When trigonal LaAlInN3 in P3m1 is calculated with PBE+SOC, the hole mass (harmonic mean over directions) is 0.673 m_e.
We ran GFN1-xTB (tight binding) on a 2D sheet of WS2 (strained +0.5% along both in-plane axes) (remark: doubtful) and found that its hole mass (harmonic mean over directions) is 0.662 m_e.
When trigonal ordered In0.125Al0.875N in P3m1 is calculated with GGA-PBEsol, the hole mass (harmonic mean over directions) is 0.796 m_e.
When Sr2CdP2 in Ibam is calculated with PBE+D3, the hole mass (harmonic mean over directions) is 0.397 m_e.